Calculated properties

hybrid DFT (HSE06) gives a complex of hydrogen at an interstitial site and zirconium-site lanthanum in zircon (ZrSiO4) (charge +1, spin 1/2, about C1 symmetry, nucleus: Si with 4 O at 1.61 to 1.67 Å, 2.99 Å from the atom with the most spin) (remark: this charge is never the stable one; the isotropic part lacks core polarization) a ²⁹Si A-tensor principal component of least magnitude of 13.4 MHz, a middle principal silicon-29 HFC value by magnitude of 15.1 MHz and a ²⁹Si principal hyperfine coupling constant of largest magnitude of 15.3 MHz.